Calculated properties

[PET-MAD-S 1.6 (machine-learned potential)] Sr₃LaAg₂Zn₂ in Cm: transverse speed of sound in a polycrystal = 1.711 km/s, elastic Debye temperature = 183.2 K
[PBEsol] Co4Pt2Cu in R-3m: transverse speed of sound in a polycrystal = 2.898 km/s, elastic Debye temperature = 417.8 K